Calculated properties

r2SCAN+rVV10 run on TlFeTe2 (I-42d) finished: magnetization M = 0.00 μB/atom
DFT-r2SCAN run on LaFe4Si2 (P63/mmc) finished: magnetization M = 1.28 μB/atom
DFT-r2SCAN run on Cu6NiCo3 (R-3m, #166) (remark: the magnetic order is undecided) finished: magnetization M = 0.62 μB/atom
r2SCAN+U run on Cu3Cs2SbF11 (Cm, #8) finished: magnetization M = 0.00 μB/atom
r2SCAN+rVV10 run on BiMo3 (P-3m1, #164) finished: magnetization M = 0.00 μB/atom
DFT-r2SCAN run on Ni8Mn7TaAs8 (F-43m, #216) finished: magnetization M = 1.25 μB/atom
DFT-r2SCAN run on AlOs3Tc4 (Pmm2, #25) finished: magnetization M = 0.00 μB/atom
DFT-r2SCAN run on ScZnN (Pmma, #51) finished: magnetization M = 0.00 μB/atom
DFT-r2SCAN run on Hf2Ca3Ge (Pc, #7) finished: magnetization M = 0.01 μB/atom
DFT-r2SCAN run on Pa2CoC2 (I4/mmm) finished: magnetization M = 0.00 μB/atom
DFT-r2SCAN run on Ga2SrBaSe5 (P-1, #2) finished: magnetization M = 0.00 μB/atom
r2SCAN+rVV10 run on Ti2VMoTe5 (P21/m) (remark: the magnetic order is undecided) finished: magnetization M = 0.06 μB/atom
r2SCAN+rVV10 run on Hg3Bi2P4 (P-1) finished: magnetization M = 0.00 μB/atom
DFT-r2SCAN run on Ti2SrH6 (Cm, #8) finished: magnetization M = 0.00 μB/atom
DFT-PBEsol run on TiAlFeSrN2 (P2_1/m, #11) (remark: the magnetic order is undecided) finished: magnetization M = 0.00 μB/atom
DFT-PBEsol run on AgPd5Ni3 (I4mm, #107) (remark: the magnetic order is undecided) finished: magnetization M = 0.41 μB/atom